PET-OMat-S (machine-learned potential) run on ZrTaAlC (zirconium tantalum aluminum carbide) (space group P-3m1) finished: Voigt–Reuss–Hill shear modulus = 97.08 GPa, modulus of elasticity (Hill average) = 237.7 GPa, single-crystal elastic constant C11 = 264.7 GPa, single-crystal elastic constant C12 = 77.05 GPa, single-crystal elastic constant C13 = 86.95 GPa, single-crystal elastic constant C33 = 263.1 GPa
PBEsol run on Sr2TiPbO6 (space group Fm-3m) finished: Voigt–Reuss–Hill shear modulus = 73.62 GPa, modulus of elasticity (Hill average) = 190.3 GPa, single-crystal elastic constant C11 = 285.1 GPa, single-crystal elastic constant C12 = 86.48 GPa, single-crystal elastic constant C44 = 60.17 GPa
PET-OMat-S (machine-learned potential) run on ordered AlP0.75As0.25 (space group Amm2) finished: Voigt–Reuss–Hill shear modulus = 44.67 GPa, modulus of elasticity (Hill average) = 112.7 GPa
PET-OMAD-S+D3(BJ) (machine-learned potential) run on CdHg2SeTe2 (space group P3m1) finished: Voigt–Reuss–Hill shear modulus = 11.20 GPa, modulus of elasticity (Hill average) = 31.24 GPa, single-crystal elastic constant C11 = 69.98 GPa, single-crystal elastic constant C12 = 41.98 GPa, single-crystal elastic constant C13 = 36.73 GPa, single-crystal elastic constant C33 = 73.03 GPa
PBE run on zinc-blende Sn0.5Ge0.5 finished: Voigt–Reuss–Hill shear modulus = 28.91 GPa, modulus of elasticity (Hill average) = 71.77 GPa, E − E(P3m1) = -51.65 meV per atom, ν (Hill average) = 0.241, empirical-model Hv = 4.366 GPa, longitudinal acoustic velocity (polycrystalline average) = 3.993 km s⁻¹
PET-OMat-S (machine-learned potential) run on TaWNb2P4 (tantalum tungsten niobium phosphide) (space group Amm2) finished: Voigt–Reuss–Hill shear modulus = 128.4 GPa, modulus of elasticity (Hill average) = 316.3 GPa, ν (Hill average) = 0.232, longitudinal acoustic velocity (polycrystalline average) = 6.418 km s⁻¹, aggregate shear-wave velocity VS = 3.792 km s⁻¹, Debye temperature from elastic constants = 499.7 K
SevenNet-l3i5 (machine-learned potential) run on LaS (lanthanum sulfide) (space group Fm-3m), using the LuS cell parameters finished: Voigt–Reuss–Hill shear modulus = 42.17 GPa, modulus of elasticity (Hill average) = 117.7 GPa, single-crystal elastic constant C11 = 461.8 GPa, single-crystal elastic constant C12 = 51.57 GPa, single-crystal elastic constant C44 = 1.02 GPa, ν (Hill average) = 0.396
PET-OMAD-S (machine-learned potential) run on Li2VNbO6 (space group R3) finished: Voigt–Reuss–Hill shear modulus = 52.67 GPa, modulus of elasticity (Hill average) = 135.7 GPa, single-crystal elastic constant C11 = 193.8 GPa, single-crystal elastic constant C12 = 55.83 GPa, single-crystal elastic constant C13 = 64.71 GPa, single-crystal elastic constant C33 = 202.8 GPa
SevenNet-0 (machine-learned potential) run on CoNiGeSi (space group Pmn21) finished: Voigt–Reuss–Hill shear modulus = 40.45 GPa, modulus of elasticity (Hill average) = 112.0 GPa, ν (Hill average) = 0.385, longitudinal acoustic velocity (polycrystalline average) = 5.482 km s⁻¹, aggregate shear-wave velocity VS = 2.371 km s⁻¹, Debye temperature from elastic constants = 342.7 K
MACE-MPA-0 (machine-learned potential) run on CdZnSSe (space group P3m1) finished: Voigt–Reuss–Hill shear modulus = 17.94 GPa, modulus of elasticity (Hill average) = 47.87 GPa, single-crystal elastic constant C11 = 70.13 GPa, single-crystal elastic constant C12 = 37.30 GPa, single-crystal elastic constant C13 = 31.02 GPa, single-crystal elastic constant C33 = 96.68 GPa
SevenNet-l3i5 (machine-learned potential) run on Sc2GaN3 (scandium gallium nitride) (space group I4/mmm), using the Sc2InN3 cell parameters finished: Voigt–Reuss–Hill shear modulus = 87.54 GPa, modulus of elasticity (Hill average) = 216.1 GPa, single-crystal elastic constant C11 = 281.1 GPa, single-crystal elastic constant C12 = 20.65 GPa, single-crystal elastic constant C13 = 107.5 GPa, single-crystal elastic constant C33 = 187.5 GPa
MACE-MPA-0 (machine-learned potential) run on Ti4In2NO (space group P-3m1) finished: Voigt–Reuss–Hill shear modulus = 69.37 GPa, modulus of elasticity (Hill average) = 178.1 GPa, single-crystal elastic constant C11 = 215.1 GPa, single-crystal elastic constant C12 = 77.69 GPa, single-crystal elastic constant C13 = 99.01 GPa, single-crystal elastic constant C33 = 268.9 GPa